DFT results

m-HfO2, Ta–Ba defect pair (Ta(Hf)–Ba(Hf)), in its lowest form at each charge
functional: DD-r²SCAN
remark: the spin is unsure; the pair may not be bound; not checked against measurements
relaxation volume (charge -3, Fermi level at the valence band top): 22.8 Å³
relaxation volume (charge -3, Fermi level at the conduction band bottom): 19.1 Å³

α-GaN, Ga–As defect pair (Ga(i)–As(N)), in its lowest form at each charge
functional: DD-r²SCAN
remark: not checked against measurements
relaxation volume (charge +3, Fermi level at the valence band top): 30.8 Å³
relaxation volume (charge +3, Fermi level at the conduction band bottom): 48.9 Å³
slope of the formation energy with tensile biaxial strain in the (001) plane (charge +3, Fermi level at the valence band top): -677 meV/%
slope of the formation energy with tensile strain under uniaxial stress along [100] (charge +3, Fermi level at the valence band top, minimum over orientations): -239 meV/%
slope of the formation energy with tensile strain under uniaxial stress along [100] (charge +3, Fermi level at the valence band top, maximum over orientations): -222 meV/%